Relaxed structures from a DFT study of the etch step (*O)3SiF + H2O(g) → (*O)2SiF(OH) + *OH (H2O breaking the Si-O back bond) on amorphous SiO2 with 1.4 free OH per nm²

They can include metastable forms, forms that only their symmetry keeps from distorting, and reference structures, such as a clean host or a free molecule. Many lattices were held, and may come from another functional. Learned potentials proposed many of the starting structures, and made any amorphous part.

A slab (1 F, 9 H, 58 O and 29 Si atoms), relaxed in r2SCAN+rVV10 with the first 34 atoms held:
97
Lattice="12.0481 0 0 -0.1842 12.0409 0 0 0 25" pbc="T T F"
H 6.495 8.504 6
H 1.397 2.37 6.221
H 5.891 4.253 6.189
H 11.44 11.547 6.235
O 0.269 11.591 6.618
O 0.771 2.226 6.933
O 8.161 3.645 7.092
H 10.633 4.226 7.212
Si 6.606 3.958 7.436
Si 6.571 8.685 7.449
Si 0.771 0.764 7.654
O 7.192 10.182 7.744
H 2.94 4.14 7.884
Si 9.444 3.98 8.027
O 5.941 2.668 8.148
O 7.549 7.546 8.092
O 5.076 8.57 8.086
O 2.237 0.405 8.21
O 6.488 5.182 8.481
O 9.145 0.083 8.704
O 11.695 0.874 8.784
O 9.067 5.368 8.81
O 3.884 10.753 8.875
O 9.703 2.679 8.951
Si 7.654 6.183 8.968
Si 7.948 10.878 9.001
Si 3.326 0.06 9.347
Si 10.2 1.178 9.301
Si 4.285 9.267 9.312
O 8.806 9.659 9.647
O 2.968 8.441 9.835
O 6.863 11.426 10.101
O 5.329 9.28 10.562
O 2.308 11.819 10.685
Si 3.068 4.287 9.364
O 3.16 5.882 9.508
O 4.477 1.131 9.64
Si 5.377 2.45 9.626
O 4.43 3.681 10.036
O 1.832 3.657 10.219
O 6.716 2.322 10.531
O 7.376 6.397 10.548
Si 2.883 7.028 10.586
O 10.376 1.073 10.882
O 1.411 6.77 11.214
Si 9.115 9.471 11.256
O 9.109 3.196 11.619
O 10.556 10.103 11.595
O 11.789 3.203 11.731
Si 1.357 3.352 11.75
O 4.099 7.103 11.663
Si 7.04 11.538 11.703
Si 7.689 2.463 11.782
O 9.01 7.951 11.776
Si 10.473 2.312 11.931
Si 7.723 6.973 12.029
Si 5.041 8.407 11.955
Si 1.986 0.306 12.144
O 7.965 10.29 12.08
O 8.149 0.855 12.19
O 2.041 1.948 12.236
O 0.26 11.925 12.416
O 6.448 7.867 12.52
O 5.729 11.844 12.596
O 1.691 4.658 12.697
Si 1.151 6.217 12.721
Si 11.256 10.781 12.9
O 6.845 3.021 12.997
O 4.244 9.373 12.972
O 8.045 5.825 13.112
O 2.767 11.644 13.243
O 11.67 6.259 13.273
O 10.345 1.639 13.366
O 1.881 7.375 13.627
O 0.142 9.62 13.552
O 10.023 11.335 13.847
Si 9.105 0.565 13.881
Si 3.542 10.42 13.987
Si 6.148 0.006 14.258
Si 1.148 8.646 14.375
O 7.555 11.675 14.395
Si 7.111 2.706 14.58
O 9.68 4.188 14.589
H 9.42 3.225 14.701
Si 8.34 5.533 14.715
O 8.532 1.893 14.803
Si 11.288 6.563 14.847
O 5.972 1.54 14.853
O 2.409 9.587 14.855
O 4.766 11.108 14.855
H 10.545 4.346 15.044
O 9.7 6.545 15.046
O 7.339 4.168 15.203
O 0.085 7.872 15.379
F 7.374 6.519 15.53
O 11.897 5.22 15.617
H 0.023 5.28 16.56

A slab (1 F, 9 H, 58 O and 29 Si atoms), relaxed in r2SCAN+rVV10 with the first 34 atoms held:
97
Lattice="12.0481 0 0 -0.1842 12.0409 0 0 0 25" pbc="T T F"
H 6.495 8.504 6
H 1.397 2.37 6.221
H 5.891 4.253 6.189
H 11.44 11.547 6.235
O 0.269 11.591 6.618
O 0.771 2.226 6.933
O 8.161 3.645 7.092
H 10.633 4.226 7.212
Si 6.606 3.958 7.436
Si 6.571 8.685 7.449
Si 0.771 0.764 7.654
O 7.192 10.182 7.744
H 2.94 4.14 7.884
Si 9.444 3.98 8.027
O 5.941 2.668 8.148
O 7.549 7.546 8.092
O 5.076 8.57 8.086
O 2.237 0.405 8.21
O 6.488 5.182 8.481
O 9.145 0.083 8.704
O 11.695 0.874 8.784
O 9.067 5.368 8.81
O 3.884 10.753 8.875
O 9.703 2.679 8.951
Si 7.654 6.183 8.968
Si 7.948 10.878 9.001
Si 3.326 0.06 9.347
Si 10.2 1.178 9.301
Si 4.285 9.267 9.312
O 8.806 9.659 9.647
O 2.968 8.441 9.835
O 6.863 11.426 10.101
O 5.329 9.28 10.562
O 2.308 11.819 10.685
Si 2.935 4.265 9.357
O 2.959 5.866 9.481
O 4.483 1.15 9.652
Si 5.343 2.519 9.66
O 4.316 3.712 9.997
O 1.717 3.591 10.229
O 7.358 6.439 10.533
Si 2.865 7.019 10.577
O 6.524 2.646 10.779
O 10.333 1.037 10.884
Si 9.226 9.53 11.229
O 1.438 6.807 11.325
O 4.174 7.016 11.552
O 10.676 10.092 11.645
O 9.062 3.172 11.715
O 9.063 8.004 11.714
Si 7.078 11.534 11.681
Si 1.31 3.259 11.784
O 11.747 3.053 11.907
Si 5.027 8.37 11.906
Si 10.366 2.211 12.004
Si 7.593 2.522 11.993
Si 7.742 7.096 11.952
O 8.146 10.398 12.046
O 7.91 0.918 12.107
Si 2.064 0.252 12.191
O 2.077 1.896 12.265
O 6.467 7.948 12.501
O 5.774 11.46 12.621
O 0.363 11.84 12.552
O 1.707 4.58 12.695
Si 1.24 6.151 12.797
O 4.089 9.216 12.895
Si 11.39 10.659 13
O 8.113 5.996 13.069
O 2.889 11.59 13.267
O 10.181 1.425 13.385
O 11.792 6.187 13.435
O 7.105 2.987 13.456
O 0.268 9.427 13.529
O 2.03 7.236 13.741
Si 3.592 10.298 13.983
O 10.255 11.158 14.102
Si 9.257 0.308 14.207
Si 6.088 11.648 14.241
Si 1.293 8.542 14.43
O 7.706 11.351 14.36
Si 8.572 5.981 14.611
O 6.039 1.088 14.818
Si 7.19 2.242 14.932
O 9.809 6.987 14.917
O 2.48 9.533 14.919
O 4.898 10.725 14.869
Si 11.38 6.615 14.967
O 8.975 4.474 15.051
O 8.624 1.475 15.216
H 9.823 4.362 15.508
F 7.348 6.448 15.491
O 0.289 7.82 15.51
O 11.485 5.325 15.965
O 6.732 3.197 16.138
H 7.299 3.955 16.302
H 0.283 5.096 16.357

A slab (1 F, 9 H, 58 O and 29 Si atoms), relaxed in r2SCAN+rVV10 with the first 34 atoms held:
97
Lattice="12.0481 0 0 -0.1842 12.0409 0 0 0 25" pbc="T T F"
H 6.495 8.504 6
H 1.397 2.37 6.221
H 5.891 4.253 6.189
H 11.44 11.547 6.235
O 0.269 11.591 6.618
O 0.771 2.226 6.933
O 8.161 3.645 7.092
H 10.633 4.226 7.212
Si 6.606 3.958 7.436
Si 6.571 8.685 7.449
Si 0.771 0.764 7.654
O 7.192 10.182 7.744
H 2.94 4.14 7.884
Si 9.444 3.98 8.027
O 5.941 2.668 8.148
O 7.549 7.546 8.092
O 5.076 8.57 8.086
O 2.237 0.405 8.21
O 6.488 5.182 8.481
O 9.145 0.083 8.704
O 11.695 0.874 8.784
O 9.067 5.368 8.81
O 3.884 10.753 8.875
O 9.703 2.679 8.951
Si 7.654 6.183 8.968
Si 7.948 10.878 9.001
Si 3.326 0.06 9.347
Si 10.2 1.178 9.301
Si 4.285 9.267 9.312
O 8.806 9.659 9.647
O 2.968 8.441 9.835
O 6.863 11.426 10.101
O 5.329 9.28 10.562
O 2.308 11.819 10.685
Si 2.937 4.279 9.356
O 3.004 5.875 9.508
Si 5.332 2.519 9.642
O 4.485 1.144 9.652
O 4.301 3.698 10.001
O 1.703 3.617 10.213
O 7.384 6.423 10.542
Si 2.864 7.033 10.595
O 6.549 2.69 10.698
O 10.404 1.062 10.878
O 1.422 6.811 11.308
Si 9.165 9.536 11.257
O 9.11 3.226 11.646
O 4.134 7.076 11.619
O 10.592 10.145 11.705
Si 7.075 11.595 11.681
Si 1.329 3.289 11.775
O 9.054 8.004 11.753
O 8.016 0.957 11.925
Si 7.646 2.538 11.865
O 11.77 3.096 11.93
Si 5.054 8.395 11.936
Si 10.393 2.249 11.973
Si 7.762 7.05 11.98
O 8.031 10.359 12.062
Si 2.051 0.276 12.176
O 2.091 1.919 12.244
O 6.474 7.887 12.514
O 0.341 11.888 12.528
O 1.754 4.601 12.68
O 5.789 11.743 12.652
Si 1.231 6.157 12.782
O 4.253 9.314 12.982
Si 11.381 10.71 13.017
O 8.131 5.926 13.083
O 7.098 2.978 13.305
O 2.859 11.618 13.262
O 10.155 1.494 13.365
O 11.772 6.144 13.389
O 0.279 9.492 13.528
O 2.001 7.262 13.722
Si 3.628 10.388 14.015
O 10.31 11.238 14.172
Si 9.332 0.389 14.279
O 7.735 11.528 14.314
Si 6.123 11.946 14.276
Si 1.263 8.559 14.425
Si 8.52 5.569 14.61
Si 7.597 2.591 14.846
O 6.299 1.376 14.945
O 2.499 9.544 14.896
O 4.887 11.025 14.881
O 8.606 4.005 14.955
Si 11.445 6.428 14.979
O 9.818 6.423 15.079
O 8.798 1.547 15.347
O 0.185 7.803 15.429
F 7.287 6.068 15.529
H 11.559 4.427 15.948
O -0.005 5.259 15.932
H 5.668 3.05 16.126
O 6.567 3.416 16.113
H 6.603 4.395 16.119

A slab (1 F, 9 H, 58 O and 29 Si atoms), relaxed in r2SCAN+rVV10 with the first 34 atoms held:
97
Lattice="12.0481 0 0 -0.1842 12.0409 0 0 0 25" pbc="T T F"
H 6.495 8.504 6
H 1.397 2.37 6.221
H 5.891 4.253 6.189
H 11.44 11.547 6.235
O 0.269 11.591 6.618
O 0.771 2.226 6.933
O 8.161 3.645 7.092
H 10.633 4.226 7.212
Si 6.606 3.958 7.436
Si 6.571 8.685 7.449
Si 0.771 0.764 7.654
O 7.192 10.182 7.744
H 2.94 4.14 7.884
Si 9.444 3.98 8.027
O 5.941 2.668 8.148
O 7.549 7.546 8.092
O 5.076 8.57 8.086
O 2.237 0.405 8.21
O 6.488 5.182 8.481
O 9.145 0.083 8.704
O 11.695 0.874 8.784
O 9.067 5.368 8.81
O 3.884 10.753 8.875
O 9.703 2.679 8.951
Si 7.654 6.183 8.968
Si 7.948 10.878 9.001
Si 3.326 0.06 9.347
Si 10.2 1.178 9.301
Si 4.285 9.267 9.312
O 8.806 9.659 9.647
O 2.968 8.441 9.835
O 6.863 11.426 10.101
O 5.329 9.28 10.562
O 2.308 11.819 10.685
Si 2.937 4.278 9.356
O 3.005 5.875 9.507
Si 5.332 2.519 9.642
O 4.485 1.144 9.652
O 4.302 3.698 10.001
O 1.704 3.617 10.213
O 7.384 6.423 10.543
Si 2.865 7.033 10.594
O 6.55 2.689 10.697
O 10.403 1.062 10.878
O 1.423 6.811 11.306
Si 9.165 9.536 11.257
O 9.11 3.225 11.646
O 4.135 7.076 11.618
O 10.592 10.144 11.705
Si 7.075 11.595 11.681
Si 1.329 3.289 11.775
O 9.054 8.004 11.753
O 8.014 0.957 11.928
Si 7.645 2.539 11.865
O 11.77 3.096 11.93
Si 5.054 8.394 11.935
Si 10.393 2.249 11.973
Si 7.763 7.049 11.98
O 8.032 10.359 12.062
Si 2.05 0.276 12.176
O 2.09 1.919 12.244
O 6.473 7.885 12.515
O 0.34 11.888 12.528
O 1.753 4.602 12.68
O 5.788 11.74 12.651
Si 1.232 6.158 12.78
O 4.252 9.313 12.982
Si 11.38 10.71 13.017
O 8.134 5.926 13.083
O 7.096 2.981 13.303
O 2.859 11.618 13.262
O 10.154 1.495 13.366
O 11.772 6.147 13.386
O 0.278 9.493 13.53
O 2.001 7.264 13.72
Si 3.628 10.388 14.014
O 10.308 11.239 14.171
Si 9.329 0.389 14.279
O 7.734 11.526 14.315
Si 6.122 11.945 14.275
Si 1.264 8.56 14.425
Si 8.523 5.567 14.609
Si 7.595 2.591 14.844
O 6.298 1.375 14.942
O 2.499 9.546 14.896
O 4.885 11.025 14.881
O 8.609 4.003 14.954
Si 11.448 6.428 14.978
O 9.821 6.419 15.08
O 8.794 1.546 15.347
O 0.186 7.803 15.429
F 7.29 6.067 15.527
H 11.574 4.425 15.94
O 0.004 5.26 15.929
H 5.657 3.061 16.104
O 6.558 3.423 16.099
H 6.597 4.403 16.101

A slab (1 F, 9 H, 58 O and 29 Si atoms), relaxed in r2SCAN+rVV10 with the first 34 atoms held:
97
Lattice="12.0481 0 0 -0.1842 12.0409 0 0 0 25" pbc="T T F"
H 6.495 8.504 6
H 1.397 2.37 6.221
H 5.891 4.253 6.189
H 11.44 11.547 6.235
O 0.269 11.591 6.618
O 0.771 2.226 6.933
O 8.161 3.645 7.092
H 10.633 4.226 7.212
Si 6.606 3.958 7.436
Si 6.571 8.685 7.449
Si 0.771 0.764 7.654
O 7.192 10.182 7.744
H 2.94 4.14 7.884
Si 9.444 3.98 8.027
O 5.941 2.668 8.148
O 7.549 7.546 8.092
O 5.076 8.57 8.086
O 2.237 0.405 8.21
O 6.488 5.182 8.481
O 9.145 0.083 8.704
O 11.695 0.874 8.784
O 9.067 5.368 8.81
O 3.884 10.753 8.875
O 9.703 2.679 8.951
Si 7.654 6.183 8.968
Si 7.948 10.878 9.001
Si 3.326 0.06 9.347
Si 10.2 1.178 9.301
Si 4.285 9.267 9.312
O 8.806 9.659 9.647
O 2.968 8.441 9.835
O 6.863 11.426 10.101
O 5.329 9.28 10.562
O 2.308 11.819 10.685
Si 2.978 4.296 9.355
O 3.068 5.888 9.523
Si 5.338 2.506 9.632
O 4.486 1.141 9.651
O 4.336 3.699 10.007
O 1.745 3.638 10.202
O 6.595 2.637 10.642
O 7.395 6.401 10.555
Si 2.859 7.042 10.607
O 10.458 1.075 10.872
O 1.403 6.8 11.278
Si 9.114 9.527 11.276
O 9.17 3.248 11.541
O 4.095 7.122 11.668
O 10.534 10.164 11.712
Si 7.07 11.62 11.682
Si 7.736 2.517 11.752
Si 1.375 3.326 11.765
O 9.016 7.996 11.787
O 8.116 0.937 11.871
Si 10.461 2.301 11.92
O 11.813 3.16 11.878
Si 7.734 7.017 12.013
Si 5.045 8.422 11.957
O 7.961 10.342 12.088
Si 2.03 0.299 12.162
O 2.101 1.938 12.227
O 6.451 7.874 12.52
O 0.309 11.925 12.487
O 5.79 11.923 12.64
O 1.791 4.632 12.672
Si 1.207 6.169 12.767
O 4.308 9.395 13.007
Si 11.345 10.758 12.995
O 8.057 5.897 13.147
O 7.214 2.982 13.185
O 10.205 1.61 13.342
O 2.821 11.642 13.258
O 11.743 6.115 13.354
O 0.236 9.563 13.546
O 1.948 7.312 13.685
Si 3.602 10.436 14.025
O 10.251 11.325 14.12
Si 9.328 0.51 14.204
Si 6.251 0.075 14.275
O 7.689 11.721 14.318
Si 1.199 8.58 14.417
Si 7.519 2.647 14.741
Si 8.302 5.671 14.744
O 2.468 9.561 14.873
O 4.848 11.176 14.865
O 6.252 1.577 14.984
Si 11.44 6.334 14.967
O 9.816 6.123 15.116
O 8.817 1.744 15.248
O 7.857 4.164 15.277
O 0.082 7.798 15.361
F 7.342 6.644 15.53
O 0.149 5.263 15.886
H 10.291 2.586 15.987
H 11.806 4.368 16.011
O 11.157 2.832 16.359
H 11.061 2.738 17.311
